{"compound": "3R-WS2", "space_group": "R3m", "method": "HSE06", "calculated least direct gap [eV]": 2.30, "lab value": "smallest direct gap 2.06 eV (3R, 77 K, A exciton transition energy, exciton binding not added)"}
{"compound": "Li2ThCl6", "space_group": "P-31m", "method": "r2SCAN", "volume [Å³/atom]": 24}
{"compound": "Cs2YSe6", "space_group": "R-3", "method": "r2SCAN+rVV10", "largest atomic moment [μB]": 0.08, "magnetisation [T]": 0.04, "size of the spin polarisation at Fermi level [%]": 76, "lead of parallel spins over the best other order [meV per magnetic atom]": 4.3}
{"compound": "PrCd3", "space_group": "Fm-3m", "method": "r2SCAN", "volume [Å³/atom]": 24}
{"compound": "NaAuSe", "space_group": "Pmma", "method": "r2SCAN", "calculated band gap [eV]": 1.6}
{"compound": "Na4Mg4Bi3Sb", "space_group": "Pmc21", "method": "r2SCAN", "volume [Å³/atom]": 28}
{"compound": "C15 LaIr2", "method": "r2SCAN", "resistivity at 300 K of a square wire 8 nm wide in r2SCAN [μΩ cm]": 99.0}
{"compound": "SrAc2Te3", "space_group": "Immm", "method": "r2SCAN+rVV10", "volume [Å³/atom]": 37}
{"compound": "RbVTeO6", "space_group": "P1", "method": "r2SCAN", "electronic permittivity": 4.76, "lowest optical vibration [cm⁻¹]": 44, "highest vibration at Γ, with the longitudinal shift [cm⁻¹]": 989, "largest principal Born charge of V [e]": 10.09, "largest principal refractive index": 2.27}
{"compound": "Sr2PbO3", "space_group": "Cm", "method": "r2SCAN", "net magnetic moment [μB/atom]": 0.0}
{"compound": "ordered SrI1.5Br0.5", "space_group": "Pmc21", "method": "r2SCAN+rVV10", "formation energy [eV/atom]": -2.0}
{"compound": "AgMgF5", "space_group": "C2/c", "method": "r2SCAN", "formation energy [eV/atom]": -2.3}
{"compound": "NaGa2", "space_group": "P6/mmm", "method": "PBE", "volume [Å³/atom]": 21}
{"compound": "YPd2Ga3", "space_group": "P6/mmm", "method": "r2SCAN, from the optical spectrum", "plasma energy of the free electrons [eV]": 5.62}
{"compound": "CuGeSe2Br", "space_group": "P21/m", "method": "r2SCAN+D4", "density [g/cm³]": 4.90, "states at Fermi level [per eV per atom]": 0.095}
{"compound": "K3NbMoO7", "space_group": "Cmc21", "method": "r2SCAN", "volume [Å³/atom]": 14}